{"formula": "monoclinic P2S3 (diphosphorus trisulfide)", "sg": "#13", "xc": "r2SCAN+rVV10", "shear modulus [GPa]": 10, "Young's modulus [GPa]": 25.6}
{"formula": "monoclinic Cs5SnP3", "sg": "#12", "xc": "r²SCAN", "shear modulus [GPa]": 6, "Young's modulus [GPa]": 14}